Simulation summary

Calculations on orthorhombic Mg3Pd2Au3 (No. 47) with r2SCAN meta-GGA yield a C_abs/V of a small sphere in water (400–700 nm) of 25 μm²/μm³ and a C_abs/V of a small sphere in water (700–1350 nm) of 3.8 μm²/μm³.